DFT results

Compound & Symmetry & System & Theory & Ionization potential (IP) [eV] \\
\hline
In$_2$Al$_2$AsSb$_3$ & P3m1, no. 156 & (11-20)-oriented surface, 4.4 Å thick & EV93 & 4.93 \\
BaScAuSe$_3$ & P2$_1$/m, no. 11 & (010)-oriented surface, 10.2 Å thick & HISS & 5.68 \\
K$_2$SrCd$_2$O$_4$ & C2/m, no. 12 & (010)-oriented surface, 5.6 Å thick & LDA & 4.19 \\
Pb$_3$CdS$_4$ & Imm2, no. 44 & (100)-oriented surface, 8.1 Å thick & r2SCAN+rVV10 & 4.99 \\